First-principles data

r2SCAN run on Sc2NiIrIn4 in No. 38 finished: unscreened plasma energy of free electrons = 3.81 eV, least unscreened plasma energy over polarisations = 3.39 eV, lowest plasmon = 12.94 eV, sunlight absorbed by an opaque piece = 44 %, daylight through a 10 nm film = 25 %, width of hyperbolic range = 0.00 eV